Computed values

Task: estimate the r²SCAN+rVV10 result for a-Ge$_{40}$Sb$_{23}$Te$_{37}$ (at.%) (remark: a learned potential made the glass).
Answer: specific heat capacity in the harmonic approximation at 100 K 0.185 J/g·K, specific heat capacity in the harmonic approximation at 150 K 0.211 J/g·K, specific heat capacity in the harmonic approximation at 200 K 0.222 J/g·K, specific heat capacity in the harmonic approximation at 250 K 0.228 J/g·K, specific heat capacity in the harmonic approximation at 300 K 0.231 J/g·K and specific heat capacity in the harmonic approximation at 400 K 0.235 J/g·K

Task: estimate the r²SCAN+rVV10 result for a-Ge$_{29}$Te$_{71}$ (at.%) (remark: a learned potential made the glass).
Answer: specific heat capacity in the harmonic approximation at 100 K 0.178 J/g·K, specific heat capacity in the harmonic approximation at 150 K 0.200 J/g·K, specific heat capacity in the harmonic approximation at 200 K 0.209 J/g·K, specific heat capacity in the harmonic approximation at 250 K 0.214 J/g·K, specific heat capacity in the harmonic approximation at 300 K 0.217 J/g·K and specific heat capacity in the harmonic approximation at 400 K 0.220 J/g·K

Task: estimate the r²SCAN+rVV10 result for amorphous Al73Si16Ti11 oxide (remark: a learned potential made the glass).
Answer: specific heat capacity in the harmonic approximation at 100 K 0.233 J/g·K, specific heat capacity in the harmonic approximation at 150 K 0.400 J/g·K, specific heat capacity in the harmonic approximation at 200 K 0.544 J/g·K, specific heat capacity in the harmonic approximation at 250 K 0.664 J/g·K, specific heat capacity in the harmonic approximation at 300 K 0.759 J/g·K and specific heat capacity in the harmonic approximation at 400 K 0.893 J/g·K

Task: estimate the r²SCAN+rVV10 result for a-SiO$_{2}$–Li$_{2}$O–GeO$_{2}$ (61.4 mol% SiO$_{2}$, 20.5 mol% Li$_{2}$O, 18.1 mol% GeO$_{2}$) (remark: a learned potential made the glass).
Answer: specific heat capacity in the harmonic approximation at 500 K 0.988 J/g·K and specific heat capacity in the harmonic approximation at 600 K 1.04 J/g·K

Task: estimate the r²SCAN+rVV10 result for a-HfO$_{2}$–SrO (74 mol% HfO$_{2}$, 26 mol% SrO) (remark: a learned potential made the glass).
Answer: specific heat capacity in the harmonic approximation at 500 K 0.338 J/g·K and specific heat capacity in the harmonic approximation at 600 K 0.348 J/g·K

Q: What does r2SCAN meta-GGA give for amorphous Ti60Ta20Zr20 (remark: a learned potential made the glass; some cells are partly ordered)?
A: The specific heat capacity in the harmonic approximation at 100 K is 0.198 J/g·K, the specific heat capacity in the harmonic approximation at 150 K is 0.245 J/g·K, the specific heat capacity in the harmonic approximation at 200 K is 0.266 J/g·K, the specific heat capacity in the harmonic approximation at 250 K is 0.278 J/g·K, the specific heat capacity in the harmonic approximation at 300 K is 0.284 J/g·K and the specific heat capacity in the harmonic approximation at 400 K is 0.291 J/g·K.

Q: What does r²SCAN+rVV10 give for a-C$_{54}$H$_{26}$Si$_{20}$ (1.998 g/cm3) (remark: a learned potential made the glass)?
A: The specific heat capacity in the harmonic approximation at 500 K is 1.28 J/g·K and the specific heat capacity in the harmonic approximation at 600 K is 1.41 J/g·K.

Q: What does r²SCAN+rVV10 give for a-Ga$_{8}$Ge$_{11}$Se$_{81}$ (at.%) (remark: a learned potential made the glass)?
A: The specific heat capacity in the harmonic approximation at 500 K is 0.316 J/g·K and the specific heat capacity in the harmonic approximation at 600 K is 0.317 J/g·K.

Q: What does r²SCAN+rVV10 give for a-Ge$_{44}$Te$_{45}$Se$_{11}$ (at.%) (remark: a learned potential made the glass)?
A: The specific heat capacity in the harmonic approximation at 500 K is 0.251 J/g·K and the specific heat capacity in the harmonic approximation at 600 K is 0.252 J/g·K.

Q: What does r²SCAN+rVV10 give for a-Al$_{2}$O$_{3}$–HfO$_{2}$–Nb$_{2}$O$_{5}$ (56.9 mol% Al$_{2}$O$_{3}$, 37.4 mol% HfO$_{2}$, 5.7 mol% Nb$_{2}$O$_{5}$) (remark: a learned potential made the glass)?
A: The specific heat capacity in the harmonic approximation at 500 K is 0.610 J/g·K and the specific heat capacity in the harmonic approximation at 600 K is 0.639 J/g·K.

Q: What does r²SCAN+rVV10 give for amorphous 24Y$_{2}$O$_{3}$·21Al$_{2}$O$_{3}$·55SiO$_{2}$ (remark: a learned potential made the glass)?
A: The specific heat capacity in the harmonic approximation at 500 K is 0.746 J/g·K and the specific heat capacity in the harmonic approximation at 600 K is 0.784 J/g·K.

Q: What does r²SCAN+rVV10 give for a-H$_{21}$Si$_{79}$ (2.191 g/cm3) (remark: a learned potential made the glass)?
A: The specific heat capacity in the harmonic approximation at 500 K is 0.936 J/g·K and the specific heat capacity in the harmonic approximation at 600 K is 0.971 J/g·K.